formula & case & theory & remark & core-level Si 2p binding-energy shift (relative to the mean line inside the Si) [eV] \\
\hline
SiO₂/Si(001) under 1.5% biaxial compressive strain & Si atom (bonded to 4 O at 1.59 to 1.61 Å; 6.1 Å into the amorphous SiO2 from the interface) in a stack & r2SCAN ΔSCF on HSE06 geometries & atoms' shifts narrowly missed their lab check; one small model of the interface; the frozen core made Si's shifts 12% too large in test molecules; includes this model's interface dipole & 4.17 \\